Relaxed structures from a DFT study of interstitial C near the interface of SiO2 on the polar faces of 4H-SiC (model 3)

They can include metastable forms and reference structures, such as a clean host or a free molecule. Learned potentials proposed many of the starting structures, and made any amorphous part.

A periodic cell (C183H16O124Si238, charge +2), relaxed in HSE06:
561
Lattice="10.6704 11.089 0 -11.524 11.089 0 -0.2774 0.1456 26.3739" pbc="T T T"
C 4.12 4.495 0.605
C 3.276 7.487 0.59
C 3.692 15.585 0.613
C 2.849 18.574 0.596
C -0.968 3.018 0.735
C 1.153 5.224 0.749
C -5.59 9.646 0.689
C 5.51 9.65 0.678
C -3.491 11.878 0.681
C 7.608 11.884 0.67
C -6.494 12.615 0.707
C 4.603 12.62 0.704
C -1.393 14.101 0.738
C -4.388 14.853 0.68
C 6.706 14.856 0.684
C 0.039 0.058 0.752
C 1.957 2.185 0.752
C -1.803 5.971 0.799
C -4.787 6.711 0.772
C 6.314 6.71 0.758
C 0.332 8.174 0.796
C -2.587 8.981 0.822
C 8.515 8.981 0.811
C -8.685 10.414 0.838
C 2.413 10.415 0.835
C -0.388 11.144 0.756
C 1.531 13.273 0.754
C 0.73 16.309 0.752
C -2.222 17.054 0.79
C -0.091 19.262 0.795
Si -7.81 13.841 1.235
Si 3.287 13.843 1.239
Si -1.324 1.268 1.273
Si 0.726 3.5 1.338
Si -2.251 4.246 1.323
Si 2.865 5.742 1.258
Si -6.088 7.942 1.307
Si 5.014 7.944 1.291
Si -6.91 10.885 1.286
Si 4.188 10.89 1.275
Si -1.752 12.353 1.28
Si -4.786 13.117 1.311
Si 6.312 13.12 1.309
Si 0.301 14.587 1.343
Si -2.674 15.331 1.321
Si -5.675 16.07 1.295
Si 5.419 16.072 1.307
Si 2.44 16.831 1.27
Si -3.489 18.292 1.334
Si -0.107 6.458 1.368
Si -3.071 7.207 1.354
Si 2.029 8.661 1.367
Si -0.87 9.448 1.408
Si -3.923 10.184 1.372
Si 7.179 10.189 1.355
Si -0.529 17.545 1.367
Si 1.604 19.749 1.375
Si -1.292 20.537 1.403
Si -9.898 11.636 1.624
Si 1.199 11.636 1.624
C 0.747 3.502 3.233
C -2.243 4.24 3.221
C 2.885 5.731 3.174
C -3.081 7.218 3.24
C -6.088 7.942 3.205
C 5.015 7.945 3.19
C -3.931 10.163 3.247
C 7.172 10.172 3.227
C -6.929 10.889 3.203
C 4.17 10.894 3.193
C -1.794 12.365 3.207
C 9.305 12.37 3.2
C -4.796 13.111 3.203
C 6.302 13.114 3.201
C -7.8 13.851 3.166
C 3.296 13.852 3.17
C 0.321 14.588 3.236
C -2.668 15.325 3.218
C -5.662 16.068 3.188
C 5.432 16.07 3.2
C 2.459 16.82 3.183
C -3.499 18.302 3.219
C -0.099 6.461 3.255
C 2.039 8.668 3.258
C -0.922 9.426 3.289
C -0.52 17.548 3.252
C 1.615 19.757 3.264
C -1.343 20.518 3.282
C -9.908 11.635 3.416
C 1.188 11.635 3.416
Si 2.459 3.999 3.814
Si -3.523 5.476 3.837
Si 4.588 6.214 3.805
Si -4.376 8.433 3.85
Si 6.742 8.439 3.811
Si 3.745 9.176 3.835
Si -5.223 11.387 3.846
Si 5.877 11.39 3.836
Si -3.085 13.599 3.834
Si 8.013 13.601 3.833
Si -6.087 14.345 3.812
Si 5.009 14.347 3.817
Si 2.032 15.092 3.827
Si -3.946 16.565 3.825
Si 4.157 17.306 3.832
Si 0.312 1.796 3.903
Si -0.533 4.738 3.858
Si 1.609 6.945 3.855
Si -1.373 7.698 3.879
Si -7.354 9.17 3.861
Si 0.765 9.891 3.934
Si -2.22 10.654 3.873
Si 8.886 10.657 3.861
Si -8.178 12.138 3.884
Si 2.918 12.141 3.88
Si -0.117 12.884 3.906
Si -0.958 15.826 3.857
Si 1.187 18.034 3.868
Si -1.791 18.787 3.867
Si 0.344 20.977 3.941
C 2.463 3.995 5.725
C -3.52 5.476 5.737
C 4.594 6.219 5.706
C -4.376 8.428 5.746
C 6.759 8.44 5.694
C 3.746 9.178 5.734
C -5.223 11.384 5.743
C 5.876 11.384 5.736
C -3.088 13.601 5.737
C 8.011 13.604 5.736
C -6.081 14.346 5.718
C 5.015 14.346 5.72
C 2.035 15.09 5.734
C -3.945 16.566 5.729
C 4.161 17.306 5.731
C 0.324 1.793 5.787
C -0.523 4.743 5.759
C 1.612 6.952 5.756
C -1.376 7.696 5.776
C -7.356 9.175 5.758
C 0.756 9.908 5.813
C -2.229 10.647 5.769
C 8.879 10.655 5.756
C -8.193 12.137 5.774
C 2.902 12.136 5.772
C -0.107 12.877 5.79
C -0.951 15.829 5.754
C 1.189 18.041 5.762
C -1.793 18.786 5.76
C 0.339 20.993 5.817
Si 2.891 5.709 6.322
Si 5.064 7.952 6.269
Si 7.171 10.156 6.343
Si -4.8 13.11 6.345
Si 6.297 13.115 6.341
Si -2.659 15.331 6.349
Si -5.656 16.07 6.332
Si 5.438 16.074 6.345
Si -3.5 18.292 6.341
Si 0.758 3.515 6.38
Si -2.235 4.245 6.353
Si -0.096 6.466 6.385
Si -3.092 7.2 6.366
Si -6.084 7.936 6.368
Si 2.037 8.682 6.357
Si -0.958 9.416 6.409
Si -3.943 10.148 6.368
Si -6.925 10.893 6.38
Si 4.173 10.899 6.367
Si -9.911 11.644 6.399
Si 1.184 11.647 6.401
Si -1.812 12.374 6.381
Si 9.29 12.378 6.375
Si -7.779 13.861 6.364
Si 3.314 13.866 6.364
Si 0.331 14.604 6.381
Si 2.462 16.81 6.371
Si -0.515 17.554 6.379
Si 1.617 19.758 6.405
Si -1.374 20.506 6.4
C 5.094 7.958 8.134
C -2.225 4.25 8.24
C 2.891 5.72 8.24
C 7.173 10.147 8.239
C -4.807 13.108 8.232
C 6.292 13.107 8.229
C -2.655 15.336 8.236
C -5.666 16.074 8.235
C 5.434 16.073 8.235
C -3.492 18.294 8.232
C -1.376 1.285 8.254
C 0.768 3.52 8.279
C -0.085 6.477 8.293
C -3.084 7.203 8.254
C -6.089 7.933 8.259
C 2.042 8.682 8.276
C -0.948 9.419 8.308
C -3.942 10.14 8.259
C -6.936 10.892 8.265
C 4.159 10.89 8.264
C -9.918 11.645 8.297
C 1.178 11.638 8.306
C -1.811 12.368 8.26
C -7.793 13.866 8.257
C 3.303 13.859 8.25
C 0.333 14.6 8.275
C 2.456 16.811 8.264
C -0.512 17.563 8.273
C 1.609 19.764 8.296
C -1.373 20.51 8.295
Si 3.394 7.463 8.574
Si -3.945 3.754 8.83
Si 5.468 9.674 8.832
Si 7.587 11.878 8.846
Si -4.368 14.838 8.828
Si -5.187 17.798 8.816
Si 2.039 2.279 8.919
Si -0.952 3.005 8.869
Si 4.151 4.486 8.888
Si 1.18 5.24 8.911
Si -1.805 5.978 8.882
Si -4.794 6.711 8.864
Si 0.327 8.196 8.941
Si -2.66 8.915 8.918
Si -5.657 9.655 8.882
Si -8.641 10.4 8.913
Si 2.455 10.404 8.916
Si -0.542 11.149 8.931
Si 10.564 11.147 8.923
Si -3.52 11.87 8.86
Si -6.523 12.622 8.868
Si 4.574 12.63 8.865
Si 1.611 13.374 8.918
Si -1.38 14.091 8.87
Si 3.723 15.577 8.884
Si 0.756 16.327 8.908
Si -2.214 17.065 8.866
Si 2.878 18.525 8.918
Si -0.094 19.283 8.938
Si -3.069 20.006 8.902
C 3.639 7.523 10.416
C -3.947 3.751 10.695
C -4.792 6.712 10.742
C 5.45 9.674 10.738
C -3.533 11.859 10.733
C 7.568 11.862 10.72
C -4.38 14.845 10.694
C -5.182 17.788 10.714
C -0.97 2.984 10.752
C 4.112 4.495 10.809
C 1.131 5.217 10.832
C -1.797 5.981 10.771
C -2.67 8.904 10.835
C -5.67 9.648 10.767
C -8.652 10.403 10.808
C 2.433 10.39 10.837
C -0.559 11.158 10.848
C 10.547 11.152 10.835
C -6.54 12.62 10.755
C 4.551 12.615 10.752
C -9.491 13.371 10.835
C 1.608 13.38 10.83
C -1.387 14.082 10.751
C 3.709 15.573 10.779
C 0.745 16.329 10.808
C -2.201 17.067 10.754
C 2.864 18.518 10.827
C -3.07 19.992 10.821
C 0.28 8.213 10.883
C -0.095 19.297 10.859
Si -2.236 4.242 11.312
C 2.819 7.297 11.336
Si -4.814 13.108 11.279
Si 6.282 13.11 11.274
Si -2.653 15.335 11.302
Si -5.66 16.065 11.311
Si 5.434 16.073 11.3
Si 0.699 3.468 11.429
Si -3.098 7.156 11.439
Si -6.087 7.915 11.387
Si 5.248 7.984 11.416
Si -3.969 10.143 11.387
Si 7.18 10.157 11.376
Si -6.94 10.884 11.392
Si 4.159 10.898 11.4
Si -9.929 11.635 11.44
Si -1.877 12.391 11.431
Si 9.228 12.374 11.422
Si 0.298 14.613 11.411
Si -3.465 18.245 11.429
Si -0.132 6.47 11.491
Si -9.053 8.692 11.487
Si -1.014 9.463 11.532
Si 1.148 11.676 11.454
Si -7.774 13.833 11.487
Si 3.323 13.87 11.472
Si 2.438 16.791 11.473
Si -0.51 17.567 11.46
Si -1.373 20.525 11.508
Si 2.749 5.428 11.688
Si 1.804 8.871 11.697
C -2.2 4.255 13.135
C -4.824 13.088 13.086
C 6.273 13.085 13.081
C -2.633 15.349 13.12
C -5.685 16.078 13.119
C 5.416 16.076 13.113
C 4.988 7.878 13.241
C 7.124 10.107 13.246
C 0.692 3.505 13.313
C -6.082 7.879 13.258
C -3.979 10.114 13.258
C -6.923 10.881 13.275
C 4.175 10.887 13.277
C -9.935 11.672 13.322
C 1.153 11.688 13.338
C 9.161 12.386 13.339
C 0.265 14.62 13.288
C -3.512 18.195 13.349
C -0.083 6.49 13.399
C -3.089 7.107 13.362
C -9.026 8.722 13.417
C -1.932 12.401 13.358
C 2.427 16.769 13.428
C -0.499 17.582 13.378
C -0.976 9.473 13.494
C -7.745 13.858 13.472
C 3.353 13.873 13.452
C -1.383 20.549 13.466
C 2.83 5.619 13.572
C 2.02 8.762 13.557
Si 0.212 1.774 13.846
Si -4.378 8.354 13.842
Si 6.741 8.356 13.842
Si -5.219 11.424 13.774
Si 5.889 11.429 13.769
Si -3.259 13.751 13.85
Si -0.603 4.753 13.911
Si -3.58 5.263 13.876
Si 4.629 6.12 13.889
Si -8.183 12.094 13.932
Si 2.911 12.123 13.93
Si -0.212 12.91 13.852
Si 7.837 13.743 13.852
Si -5.885 14.383 13.892
Si 5.208 14.393 13.88
Si -1.029 15.861 13.887
Si -3.998 16.351 13.875
Si 4.194 17.227 13.862
Si -1.417 7.689 14.027
Si -7.254 9.157 13.959
Si 3.837 9.187 13.987
Si -2.356 10.676 14.005
Si 8.768 10.66 13.99
Si 1.947 15.017 14.037
Si 1.217 18.091 14.035
Si -1.817 18.776 14.008
Si 2.357 3.845 14.13
Si 1.595 6.99 14.116
Si -10.301 9.983 14.064
Si 0.736 10.047 14.155
C -4.374 14.824 15.094
C 6.72 14.815 15.093
O 6.017 11.642 15.379
O -5.091 11.658 15.384
O 0.035 1.825 15.452
O -0.873 4.844 15.538
O 4.894 5.971 15.485
H -1.425 7.657 15.507
O 6.692 8.248 15.454
O -4.404 8.252 15.463
O 2.968 11.905 15.543
O -0.346 12.983 15.461
O -1.357 15.934 15.509
O 4.419 17.016 15.467
H -1.853 18.749 15.488
O -6.878 9.141 15.584
O 4.232 9.125 15.596
O -2.667 10.684 15.632
O 8.443 10.673 15.617
O -8.143 11.925 15.552
O 1.999 3.555 15.732
O 1.693 7.187 15.738
O -10.098 10.217 15.705
O 1.607 14.75 15.662
O 1.35 18.307 15.664
O 0.922 10.313 15.78
H -4.365 14.816 16.178
H 6.719 14.808 16.177
Si 7.108 11.109 16.449
Si -5.562 8.738 16.488
Si 5.557 8.742 16.5
Si -4.013 11.107 16.457
Si 0.57 13.78 16.523
Si 0.932 2.577 16.556
Si -9.153 11.222 16.605
Si 1.936 11.298 16.633
Si -0.594 4.857 17.135
Si 4.737 6.05 17.088
Si -1.042 16.006 17.097
Si 4.266 17.126 17.067
Si 1.426 17.864 17.223
Si 1.852 6.719 17.287
O -4.821 9.949 17.267
O 6.304 9.951 17.265
O 1.281 12.602 17.349
O -9.898 12.465 17.355
O -0.095 3.365 17.518
O 3.2 5.879 17.472
O -5.902 7.523 17.491
O 5.232 7.537 17.516
O -3.63 12.289 17.462
O 7.48 12.291 17.456
O -0.445 14.558 17.504
O 0.133 17.001 17.458
O 2.728 16.962 17.47
O 0.642 5.753 17.569
O -8.378 10.518 17.814
O 2.683 10.55 17.831
O -5.996 15.945 17.796
O 5.06 15.94 17.792
O -1.77 5.521 18.023
O -2.218 16.614 18.028
O 1.397 18.941 18.424
O 1.815 7.818 18.46
Si -3.917 12.747 18.964
Si 7.175 12.754 18.956
O -4.473 14.262 19.007
O 6.604 14.262 18.988
Si -5.782 15.184 19.21
Si 5.293 15.183 19.201
O -0.596 7.65 19.436
Si -8.512 10.533 19.432
Si 2.57 10.535 19.45
O -1.012 18.748 19.433
Si -1.485 6.28 19.459
Si -1.906 17.38 19.456
O -7.043 14.262 19.624
O 4.039 14.254 19.627
O -4.992 11.767 19.685
O 6.104 11.768 19.678
Si 0.487 19.313 19.729
Si 0.897 8.215 19.752
O -9.934 9.833 19.84
O -2.52 12.672 19.774
O 8.57 12.685 19.77
O -7.26 9.624 19.924
O 3.828 9.619 19.914
O 1.152 9.823 19.852
O -2.936 6.695 20
O -8.453 12.035 20.049
O -3.353 17.8 20.014
O 2.629 12.029 20.081
O -5.11 5.213 20.329
O -5.524 16.306 20.335
O -0.706 5.178 20.367
O -1.121 16.275 20.356
O -5.232 7.862 20.516
O 5.859 7.862 20.519
Si -4.333 6.552 20.787
Si -7.67 13.271 20.756
Si 3.42 13.272 20.769
Si -4.752 17.648 20.794
Si -6.32 8.938 21.046
Si 4.768 8.936 21.042
O 1.336 7.625 21.201
O 0.938 18.718 21.176
Si -5.239 11.689 21.297
Si 5.855 11.688 21.29
Si -2.461 12.765 21.381
Si 8.635 12.759 21.378
O -5.505 10.16 21.748
O 5.581 10.16 21.741
O -6.494 12.629 21.666
O 4.606 12.632 21.666
O -8.591 14.149 21.743
O -1.658 3.16 21.816
Si -0.742 4.48 21.823
O 2.507 14.149 21.761
O -2.085 14.26 21.805
Si -1.165 15.579 21.813
O 3.795 8.147 22.048
O -1.399 11.733 22.01
O 9.698 11.722 21.998
O -3.915 12.329 21.972
O 7.182 12.317 21.968
O 2.795 5.708 22.098
O -7.287 8.145 22.055
O 2.373 16.798 22.101
Si 2.463 7.281 22.313
Si 2.046 18.372 22.306
O 0.704 4.145 22.429
O -3.984 6.375 22.359
O 0.276 15.241 22.428
O -4.414 17.47 22.368
Si 2.302 4.257 22.617
Si 1.873 15.352 22.625
O -1.464 5.521 22.801
O -1.888 16.626 22.784
O -2.338 9.632 23.279
O 8.775 9.62 23.271
Si -2.848 5.991 23.431
Si 9.511 11.052 23.447
Si -3.272 17.076 23.43
Si -1.592 11.058 23.456
O 2.023 7.597 23.876
O 1.601 18.687 23.87
O -11.216 11.047 24.121
O -0.123 11.041 24.125
O 2.711 4.189 24.2
O 2.275 15.285 24.209
O -2.425 7.273 24.297
O -2.861 18.353 24.309
Si -3.024 8.735 24.435
Si -3.446 19.823 24.429
O -3.36 4.934 24.511
O -4.629 8.623 24.547
O 6.472 8.639 24.534
O -2.497 11.912 24.477
O 8.597 11.903 24.462
O -3.766 15.997 24.498
O -6.247 15.21 24.62
O 4.84 15.196 24.628
O -7.124 9.104 24.703
O 3.975 9.105 24.695
O -5.137 11.102 24.687
O 5.952 11.118 24.68
O -4.381 13.514 24.676
O 6.736 13.53 24.67
O 4.082 6.4 24.769
O 3.657 17.488 24.774
Si 3.916 4.817 25.106
Si -7.919 7.726 25.057
Si 3.179 7.729 25.055
Si 3.485 15.906 25.114
Si -5.703 9.672 25.207
Si 5.394 9.682 25.195
Si -3.931 12.078 25.2
Si 7.168 12.087 25.189
Si -4.767 14.962 25.199
Si 6.325 14.968 25.203
Si -10.697 11.491 25.57
Si 0.398 11.489 25.573
O 1.367 1.972 25.729
O 0.94 13.057 25.731
O -2.539 9.411 25.814
O 8.566 9.413 25.805
O -9.351 10.56 25.806
O 1.744 10.556 25.804
H -1.212 3.189 26.011
H 0.817 5.361 26.025
H 6.053 6.857 26.037
H -6.763 12.741 25.983
H 4.333 12.752 25.98
H -1.635 14.268 26.014
H 0.4 16.445 26.028
H -2.054 6.138 26.084
H -5.045 6.859 26.052
H 0.05 8.331 26.073
H -2.463 17.212 26.075
H -0.367 19.418 26.073
